Formula; Symmetry; Case; Method; Result
Sc2TaB6; P6/mmm; -; r2SCAN+rVV10; "shear modulus 248 GPa; Young's modulus 554 GPa"
(111)-oriented tetragonal dipotassium acetylide surface; I4_1/acd, No. 142; -; r2SCAN+rVV10; surface energy 0.32 J/m2
tetragonal Li2ZnSiS4; I-4, No. 82; -; r²SCAN; "density 2.53 g/cm³; energy above competing phases -24 meV/atom; cohesive energy 3.80 eV/atom"
Mg11Zn24GeO36; Fmm2; -; r2SCANh; magnetic moment 0.00 μB/atom
trigonal KPt2Se3; P-3m1, No. 164; -; r2SCAN+rVV10; "shear modulus 16 GPa; Young's modulus 42 GPa"
Ca3Ni4Si4; I-43m; -; r²SCAN; formation energy -0.61 eV/atom
CaGeSe2; R-3m; neutral Ge vacancy, Ge-rich; r2SCAN+rVV10; formation energy 0.98 eV
orthorhombic Zr6C2O; Pnnm, No. 58; -; r²SCAN; bulk modulus 152 GPa
triclinic Sr7AgRu8F48; P-1, No. 2; -; r²SCAN; bulk modulus 47 GPa
orthorhombic Hf3Ni5; Cmcm, No. 63; -; r²SCAN; "density 11.98 g/cm³; energy above competing phases 40 meV/atom; cohesive energy 5.75 eV/atom; states at Fermi level 0.63 per eV per atom"
KZn4Sb3O12; R3; -; r²SCAN; static dielectric constant 9.7
(10-3)-oriented monoclinic Sb3AsTe6 surface; P2_1/m, No. 11; -; r2SCAN+D4; surface energy 0.18 J/m2
tetragonal Ni3Pt4Sn; I4/mmm, No. 139; -; r²SCAN; volume 14.2 Å³/atom
CrB-type YGe; Cmcm, No. 63; Zn as a dilute alloying solute; r²SCAN; "heat of solution of Zn 0.10 eV; heat of solution of Zn at saturation 0.47 eV; change of volume by one atom of Zn 2.3 Å³"
SrPt2Zn4; P42/mnm; (100) surface; r²SCAN; surface energy 0.99 J/m2
rhombohedral Hf2Rh3In2; R3m, No. 160; neutral indium-site vacancy (V_{In}), μ_In at the In-rich limit; r²SCAN; formation energy 3.15 eV